r2SCAN run on C-type Y2O3, nitrogen–vacancy complex (N_O–V_O), charge -1, C1 symmetry, local vibrational mode: the only one (remark: its lab check passed, but had no case like this; may lie within the host's longitudinal optical band) finished: harmonic vibrational frequency = 626 1/cm
rev-vdW-DF2 run on a-InGaZnO4 surface at a coverage of 6.9 OH/nm², band of the O-H stretch of OH bonded to Ga and Ti (one mode per cell) at the reacting site after the step O-H* + TiCl4 → O-TiCl3* + HCl, 1.2 nm² per periodic cell (remark: such values missed their lab check in r2SCAN+rVV10; one small patch, and a learned potential made the glass; the product may have lower forms) finished: harmonic frequency = 3565 1/cm